[PBEsol] Mn2SiGe (1 0 0) [P21], t_film = 9.1 Å: work function Φ = 4.36 eV
[PBE] Ge3Si3N8 [R3], C_N (next to 3 Si), substituted fraction x = 1/16: unit-cell edge length a = 9.527 Å, c-axis lattice parameter = 5.758 Å, avg. dopant–NN distance (3 neighbors) = 1.878 Å, per-atom volume change ΔV/V_0 = 1.185 %
[PBE+D3] InAuTe2 (11-20) [R3m], t_film = 9.1 Å: E_vac − E_CBM = 4.22 eV
[WC] NiSi, thin film exposing the (001) face, about 8 Å thick, with germanium in place of the outermost silicon: DOS near E_F (about ±0.2 eV) = 0.395 states/eV per atom